Simulation summary

Task: estimate the r²SCAN result for the (11-21) hexagonal ThRhGa surface (space group P-62m, #189).
Answer: specific surface energy 1.32 J m⁻²

Task: estimate the r²SCAN result for orthorhombic potassium tetrahydridozincate (space group Pnma, #62).
Answer: G 13 GPa and elastic modulus (E) 32 GPa

Q: What does HSE06 give for W3Sb2O12 (space group P21/c)?
A: The electronic contribution to the dielectric constant is 3.89, the frequency of the lowest Γ-point optical mode is 37 cm^-1 and the maximum phonon frequency ω_max at Γ (with NAC) is 1028 cm^-1.

Q: What does r²SCAN give for Sc2UO6 (space group P-31m)?
A: The density ρ is 6.26 g/cm3, the decomposition energy (negative if stable) is 64 meV/atom and the cohesive energy Ec is 6.95 eV/atom.